Simulation summary

PbSiC2 [P3m1, #156], -1% (10-10) biaxial strain
functional: GGA-PBE
energy relative to the unstrained structure: 2.977 meV per atom
average in-plane stress (σxx + σyy)/2 (tensile > 0): -3.386 GPa

MoSeS [P-3m1, #164], uniaxial [11-20] strain of -1.5%, laterally clamped
functional: rev-vdW-DF2
energy relative to the unstrained structure: 3.002 meV per atom
axial stress under uniaxial loading (tensile positive): -3.191 GPa

GaIn3Te2Se2 [C2, #5], [001] axis strained uniaxially by -2.4%
functional: r2SCAN meta-GGA
energy relative to the unstrained structure: 2.739 meV per atom
axial stress under uniaxial loading (tensile positive): -1.156 GPa

Zn2Mg2TeSe3 [Fmm2, #42], -0.75% (001) biaxial strain
functional: SevenNet-0 (machine-learned potential)
energy relative to the unstrained structure: 0.472 meV per atom
average in-plane stress (σxx + σyy)/2 (tensile > 0): -0.379 GPa

SO6I2 [C2/c, #15], +0.75% shear deformation between [010] and [100]
functional: PBE+D3(BJ)
energy relative to the unstrained structure: 0.118 meV per atom
shear stress component: 0.297 GPa

SnTiBa2O6 [Amm2, #38], [001] axis strained uniaxially by +1%
functional: GGA-PBE
energy relative to the unstrained structure: 0.605 meV per atom
axial stress under uniaxial loading (tensile positive): 1.632 GPa

alpha-quartz SiO2 [P3221, #154], +1.5% (11-20) biaxial strain
functional: PBE+D3(BJ)
energy relative to the unstrained structure: 1.921 meV per atom
average in-plane stress (σxx + σyy)/2 (tensile > 0): 1.619 GPa

thortveitite-type Mg2P2O7, under biaxial strain of +1.6% in the (001) plane, other dimensions fixed
functional: MACE-MPA-0 (machine-learned potential)
energy relative to the unstrained structure: 4.356 meV per atom
average in-plane stress (σxx + σyy)/2 (tensile > 0): 3.825 GPa

AlGa3N4 [P3m1, #156], under biaxial strain of +2.4% in the (10-10) plane, other dimensions fixed
functional: GFN1-xTB (tight binding)
energy relative to the unstrained structure: 10.13 meV per atom
average in-plane stress (σxx + σyy)/2 (tensile > 0): 4.967 GPa

SiZrO4 [I-4m2, #119], -2.4% (001) biaxial strain
functional: GGA-PBE
energy relative to the unstrained structure: 12.75 meV per atom
average in-plane stress (σxx + σyy)/2 (tensile > 0): -7.366 GPa

Zr3HfO8 [P-4m2, #115], under biaxial strain of +3% in the (001) plane, other dimensions fixed
functional: GGA-PBE
energy relative to the unstrained structure: 32.76 meV per atom
average in-plane stress (σxx + σyy)/2 (tensile > 0): 14.80 GPa

AlGaInAs3 [Imm2, #44], +3% (100) biaxial strain
functional: PET-OMAD-S (machine-learned potential)
energy relative to the unstrained structure: 16.43 meV per atom
average in-plane stress (σxx + σyy)/2 (tensile > 0): 3.458 GPa

V6PtPd [P4/mmm], -0.5% biaxial strain in the (001) plane
functional: MACE-MPA-0 (machine-learned potential)
energy relative to the unstrained structure: 0.314 meV per atom
average in-plane stress (σxx + σyy)/2 (tensile > 0): -0.723 GPa

tetragonal TiPbO3, [001] axis strained uniaxially by +1.2%
functional: SevenNet-l3i5 (machine-learned potential)
energy relative to the unstrained structure: 0.204 meV per atom
axial stress under uniaxial loading (tensile positive): 0.390 GPa

YLaO3 [P-3m1, #164], +2.25% shear deformation between [11-20] and [1-100]
functional: GGA-PBE
energy relative to the unstrained structure: 0.862 meV per atom
shear stress component: 0.808 GPa

ZrHf4CN4 [Imm2, #44], -2.4% (001) biaxial strain
functional: MACE-MPA-0 (machine-learned potential)
energy relative to the unstrained structure: 24.59 meV per atom
average in-plane stress (σxx + σyy)/2 (tensile > 0): -14.43 GPa